Calculated properties

Q: What does DFT (PBEsol) give for Cd2TiSnO6 [R3]?
A: The n$_e$ − n$_o$ is -0.139.